Within rev-vdW-DF2//r2SCAN+rVV10, hydroxylated monoclinic-phase HfO2(-111) with 2.3 terminal OH/nm² and 2.3 bridging OH/nm², after adsorbing 0.8 HF/nm² (cell area 1.31 nm²) is found to have a vacuum potential energy step change from the unmodified surface, relative to the deep-slab potential of -0.01 eV.

a rutile-type TiO2(110) slab with 5.2 HBr per nm² adsorbed on its originally bare surface (cell area 1.15 nm²) was studied in r2SCAN+rVV10 (remark: sensitive to the slab's thickness), where its vacuum potential energy step change from the unmodified surface, relative to the deep-slab potential equals 0.19 eV.

originally adsorbate-free Si(100) with buckled dimer rows in p(2×2) order, with 1.7 HCl nm⁻² added by adsorption (cell area 1.18 nm²) was studied in r2SCAN+rVV10 (remark: this method missed its lab check on level shifts), where its vacuum potential energy step change from the unmodified surface, relative to the deep-slab potential equals 0.15 eV.

Within rev-vdW-DF2//r2SCAN+rVV10, β-Si3N4(0001) precovered with 6.0 F nm⁻² and 6.0 NH nm⁻², with a further 2.7 HF nm⁻² adsorbed (cell area 1.50 nm²) (remark: a rebuilt layer, which a real surface needn't reach) is found to have a vacuum potential energy step change from the unmodified surface, relative to the deep-slab potential of -0.03 eV.

Within RPBE//r2SCAN+rVV10, the surface of amorphous Al2O3, initially clean, with HF adsorbed at an areal density of 14.4 nm⁻² (cell area 1.11 nm²) (remark: a rebuilt layer, which a real surface needn't reach; one patch of a glass that a learned potential made; the slab may be too thin) is found to have a vacuum potential energy step change from the unmodified surface, relative to the deep-slab potential of -0.03 eV.